Simulation summary

| compound | system | theory | remark | result |
|---|---|---|---|---|
| the aqueous cleavage of the Si-Sn bond of SiH2(OH)-SnH3 (a cluster model of SiGeSn) by HF | 3 further explicit waters, etchant at 1 mol/L, associative path | LC-ωPBE-D3(BJ)/SMD//B3LYP-D4 | this method missed its lab check; the change with temperature is unreliable | lg(k/s⁻¹) per bond from Eyring theory at 80 °C and c(etchant) = 1 mol/L 2.9 |
| In-P scission by HOAc (aqueous, InP modeled as the cluster In(OH)2(H2O)-PH2) | 3 additional explicit water molecules, 1 M etchant, pathway in which the metal first binds the incoming group | r2SCAN-D4/SMD//B3LYP-D4 | this method missed its lab check; the change with temperature is unreliable; the metal has fewer neighbors than in many solids, so may react far more easily than its film; the metal may hold too few waters; ωB97M-V's barriers on metals are below measured ones | lg(k/s⁻¹) per bond from Eyring theory at 80 °C and c(etchant) = 1 mol/L 0.1 |
| acidic Si–O hydrolysis (cluster: Si(OH)3-OSiH3, model for: SiO2, etchant: aq. H3O⁺) | with 3 extra explicit water molecules and 1 M etchant, via an associative route | ωB97M-V/C-PCM//B3LYP-D4 | this method missed its lab check; the change with temperature is unreliable; probably too high, as the hydronium must stay beside the bond | lg(k/s⁻¹) per bond from Eyring theory at 80 °C and c(etchant) = 1 mol/L -1.3; lg(k/s⁻¹) per bond from Eyring theory at 160 °C and c(etchant) = 1 mol/L -0.6 |
| Si-Si bond cleavage in Si(SiH3)2(OH)-SiH3 (a cluster model of silicon) by F⁻ in aqueous solution | with 2 extra explicit water molecules and 1 M etchant, via an associative route | DLPNO-CCSD(T)/CBS//B3LYP-D4 plus ωB97M-V/SMD solvation | this method missed its lab check; the change with temperature is unreliable | lg(k/s⁻¹) per bond from Eyring theory at 80 °C and c(etchant) = 1 mol/L 3.4 |
| Si-O bond-breaking step in PSG wet etching by aqueous OH⁻ (cluster model SiF3-OPO(OH)2) | with 3 extra explicit water molecules and 1 M etchant, via an associative route | LC-ωPBE-D3(BJ)/SMD//B3LYP-D4 | this method missed its lab check; the change with temperature is unreliable | lg(k/s⁻¹) per bond from Eyring theory at 80 °C and c(etchant) = 1 mol/L 8.0 |
| aqueous Si-N acid hydrolysis of Si(NH2)2(OH)-NHSiH3 (SiN cluster model) with H3O⁺ | no further explicit waters, etchant at 1 mol/L, associative path | r2SCAN-D4/SMD//B3LYP-D4 | this method missed its lab check; the change with temperature is unreliable; probably overstates the barrier, as another protonated group would leave first; with so few waters the separated reactants lie too high, so the etchant seems too reactive; ωB97M-V's Si-N barriers are far below those from measured etch rates | lg(k/s⁻¹) per bond from Eyring theory at 80 °C and c(etchant) = 1 mol/L -3.9; lg(k/s⁻¹) per bond from Eyring theory at 160 °C and c(etchant) = 1 mol/L -0.8 |
| the aqueous cleavage of the Si-N bond of Si(NH2)(OH)2-NH2 (a cluster model of silicon nitride) by OH⁻ | 3 further explicit waters, etchant at 1 mol/L, associative path | ωB97M-V/C-PCM//B3LYP-D4 | this method missed its lab check; the change with temperature is unreliable; ωB97M-V's Si-N barriers are far below those from measured etch rates | lg(k/s⁻¹) per bond from Eyring theory at 80 °C and c(etchant) = 1 mol/L 4.1 |
| the aqueous cleavage of the Si-O bond of Si(OSiH3)2(OH)-OSiH3 (a cluster model of SiO2) by NH3 | 3 further explicit waters, etchant at 1 mol/L, associative path | LC-ωPBE-D3(BJ)/SMD//B3LYP-D4 | this method missed its lab check; the change with temperature is unreliable | lg(k/s⁻¹) per bond from Eyring theory at 80 °C and c(etchant) = 1 mol/L -5.4 |
| aqueous-phase Ti–O bond scission by HF + H3O⁺ in the TiO2 model cluster Ti(OH)2F-OTi(OH)3 | 3 additional explicit water molecules, 1 M preassociated etchant, incoming ligand binds to the metal first | r2SCAN-D4/SMD//B3LYP-D4 | this method missed its lab check; the change with temperature is unreliable; the metal has fewer neighbors than in many solids, so may react far more easily than its film; the metal may hold too few waters; ωB97M-V's barriers on metals are below measured ones; forms with a further bridge, which can be much lower, were left out | log10 k (Eyring, per bond, k in s⁻¹, 80 °C, 1 M preassociated etchant) 4.5 |
| aqueous oxidation of the Si-H bond of Si(SiH3)(CH3)(OH)-H (a cluster model of silicon with carbon) by H2O2 | reactants plus 3 explicit H2O, etchant conc. 1 M, multistep oxidative route | ωB97M-V/C-PCM//B3LYP-D4 | this method missed its lab check; the change with temperature is unreliable | lg(k/s⁻¹) per bond from Eyring theory at 80 °C and c(etchant) = 1 mol/L -6.7 |
| water attack facilitated by H3PO4(aq) on the SiN_x model cluster Si(NH2)F2-NHSiH3 with rupture of the Si–N bond | with 3 extra explicit water molecules and 1 M etchant, via an associative route | PBE0-D3(BJ)/SMD//B3LYP-D4 | this method missed its lab check; the change with temperature is unreliable; probably overstates the barrier, as another protonated group would leave first; ωB97M-V's Si-N barriers are far below those from measured etch rates | lg(k/s⁻¹) per bond from Eyring theory at 80 °C and c(etchant) = 1 mol/L 4.0; lg(k/s⁻¹) per bond from Eyring theory at 160 °C and c(etchant) = 1 mol/L 4.7 |
| H2PO4⁻-promoted hydrolytic scission of the Si–N bond of the Si3N4 model cluster Si(OH)3-NHSiH3 in water | with 3 extra explicit water molecules and 1 M etchant, via an associative route | LC-ωPBE-D3(BJ)/SMD//B3LYP-D4 | this method missed its lab check; the change with temperature is unreliable; ωB97M-V's Si-N barriers are far below those from measured etch rates | lg(k/s⁻¹) per bond from Eyring theory at 80 °C and c(etchant) = 1 mol/L 3.3; lg(k/s⁻¹) per bond from Eyring theory at 160 °C and c(etchant) = 1 mol/L 3.2 |
| Si–C scission (cluster: SiF3-CH3, model for: low-k SiCOH, etchant: aq. HF with H3O⁺) | reactants plus 3 explicit H2O, preformed etchant complex conc. 1 M, associative mechanism | LC-ωPBE-D3(BJ)/SMD//B3LYP-D4 | this method missed its lab check; the change with temperature is unreliable | log10 k (Eyring, per bond, k in s⁻¹, 80 °C, 1 M preassociated etchant) -11.6 |
| Si-Si dimer bond cleavage step of silicon etching by aqueous OH⁻ (modeled at SiH-Si in a cage of nine Si atoms cut from Si(100) and capped with H) | with 3 extra explicit water molecules and 1 M etchant, via an associative route | r2SCAN-D4/SMD//B3LYP-D4 | this method missed its lab check; the change with temperature is unreliable | lg(k/s⁻¹) per bond from Eyring theory at 80 °C and c(etchant) = 1 mol/L 4.1 |
| aqueous Ta-O scission with HBr as the etching species (TaO(OH)2-OTaO(OH)2 cluster for Ta2O5) | 3 additional explicit water molecules, 1 M preassociated etchant, incoming ligand binds to the metal first | r2SCAN-D4/SMD//B3LYP-D4 | this method missed its lab check; the change with temperature is unreliable; the metal has fewer neighbors than in many solids, so may react far more easily than its film; the metal may hold too few waters; ωB97M-V's barriers on metals are below measured ones; forms with a further bridge, which can be much lower, were left out | log10 k (Eyring, per bond, k in s⁻¹, 80 °C, 1 M preassociated etchant) 3.7 |
| the aqueous cleavage of the Si-F bond of Si(OH)3-F by water | 3 further explicit waters, in pure water, associative path | ωB97M-V/C-PCM//B3LYP-D4 | this method missed its lab check; the change with temperature is unreliable | log10(k_Eyring/s⁻¹) per bond at 80 °C in pure water -1.1; log10(k_Eyring/s⁻¹) per bond at 160 °C in pure water -0.3 |
| the aqueous cleavage of the Ge-Si bond of GeHF2-SiH3 (a cluster model of SiGe) by water | 3 further explicit waters, in pure water, associative path | ωB97M-V/C-PCM//B3LYP-D4 | this method missed its lab check; the change with temperature is unreliable; ωB97M-V's barriers for Ge and SiGe are far above those from measured etch rates | log10(k_Eyring/s⁻¹) per bond at 80 °C in pure water -14.6; log10(k_Eyring/s⁻¹) per bond at 160 °C in pure water -10.9 |
| aqueous cleavage of the Si-Si bond of Si(SiH3)(PH2)(OH)-SiH3 (a cluster model of silicon with phosphorus) by OH⁻ | with 3 extra explicit water molecules and 1 M etchant, via an associative route | DLPNO-CCSD(T)/CBS//B3LYP-D4 plus ωB97M-V/SMD solvation | this method missed its lab check; the change with temperature is unreliable | lg(k/s⁻¹) per bond from Eyring theory at 80 °C and c(etchant) = 1 mol/L 2.3 |
| hydrolytic cleavage of the germanium–oxygen bond of the GeO2 model compound Ge(OH)3-OGeH3 by H2O in an aqueous medium | associative pathway in pure water, 3 extra explicit H2O | LC-ωPBE-D3(BJ)/SMD//B3LYP-D4 | this method missed its lab check; the change with temperature is unreliable | log10(k_Eyring/s⁻¹) per bond at 80 °C in pure water 1.2; log10(k_Eyring/s⁻¹) per bond at 160 °C in pure water 1.5 |
| hydrolytic cleavage of the germanium–oxygen bond of the GeO2 model compound Ge(OH)F2-OGe(OH)3 by H2O in an aqueous medium | associative pathway in pure water, 3 extra explicit H2O | ωB97M-V/C-PCM//B3LYP-D4 | this method missed its lab check; the change with temperature is unreliable | log10(k_Eyring/s⁻¹) per bond at 80 °C in pure water 9.2; log10(k_Eyring/s⁻¹) per bond at 160 °C in pure water 8.3 |
| aqueous cleavage of the Si-Si bond of Si(SiH3)(CH3)(OH)-SiH3 (a cluster model of silicon with carbon) by OH⁻ | with 3 extra explicit water molecules and 1 M etchant, via an associative route | PBE0-D3(BJ)/SMD//B3LYP-D4 | this method missed its lab check; the change with temperature is unreliable; B3LYP-D4 and ωB97M-V disagree, so the saddle may be misplaced | lg(k/s⁻¹) per bond from Eyring theory at 80 °C and c(etchant) = 1 mol/L 3.2 |
| aqueous Ga-Sb scission with HCl as the etching species (GaCl2(H2O)-SbH2 cluster for GaSb) | 3 additional explicit water molecules, 1 M preassociated etchant, incoming ligand binds to the metal first | LC-ωPBE-D3(BJ)/SMD//B3LYP-D4 | this method missed its lab check; the change with temperature is unreliable; the metal has fewer neighbors than in many solids, so may react far more easily than its film; the metal may hold too few waters; ωB97M-V's barriers on metals are below measured ones | log10 k (Eyring, per bond, k in s⁻¹, 80 °C, 1 M preassociated etchant) 4.8 |
| aqueous Si-O scission with NH3 as the etching species (Si(OSiH3)2F-OSiH3 cluster for SiO2) | with 3 extra explicit water molecules and 1 M etchant, via an associative route | ωB97M-V/C-PCM//B3LYP-D4 | this method missed its lab check; the change with temperature is unreliable | lg(k/s⁻¹) per bond from Eyring theory at 80 °C and c(etchant) = 1 mol/L -2.0 |
| aqueous cleavage of the Si-O bond of SiF3-OB(OH)3⁻ (a cluster model of borosilicate glass) by acid hydrolysis with H3O⁺ | with 3 extra explicit water molecules and 1 M etchant, via an associative route | r2SCAN-D4/SMD//B3LYP-D4 | this method missed its lab check; the change with temperature is unreliable | lg(k/s⁻¹) per bond from Eyring theory at 80 °C and c(etchant) = 1 mol/L 9.3; lg(k/s⁻¹) per bond from Eyring theory at 160 °C and c(etchant) = 1 mol/L 8.1 |